Simulation summary

cubic TiCuAuIn (No. 216)
functional: r²SCAN
ΔHf: -0.23 eV per atom

KCaCrCl6 (P-31c)
functional: r2SCAN+U+rVV10
Vzz(K): -0.50 ×10²¹ V/m²
asymmetry parameter of the electric field gradient at K: 0.00
absolute value of eQV_zz/h at the potassium nucleus: 0.724 MHz
maximum potassium nuclear quadrupole resonance (NQR) frequency: 0.362 MHz
Vzz(Ca): 1.44 ×10²¹ V/m²
asymmetry parameter of the electric field gradient at Ca: 0.00

orthorhombic Sr2Rh3Ga5 (No. 72)
functional: r²SCAN
interband ε2 at 0.5 eV: 72
interband ε2 at 0.75 eV: 48
interband ε2 at 1 eV: 37
interband ε2 at 1.25 eV: 28
interband ε2 at 1.5 eV: 23
interband ε2 at 2 eV: 14

orthorhombic Y3FeC3 (No. 63)
functional: r²SCAN
Vzz(Fe): -4.91 ×10²¹ V/m²
asymmetry parameter of the electric field gradient at Fe: 0.50